Simulation summary

formula  space group  method  heat of formation [eV/atom]
RuIr2Sn7  I4/mmm, No. 139  r2SCAN  -0.24